Computed values

Hg4STe3 (space group Amm2) by PBEsol (remark: doubtful: two programs disagree under PBEsol) → cell volume per atom 32.1 A^3/atom
Sn$_{4}$Si$_{3}$C (space group P3m1), (0001) plane strained biaxially by +1.5% by PBEsol → cell volume per atom 24.7 A^3/atom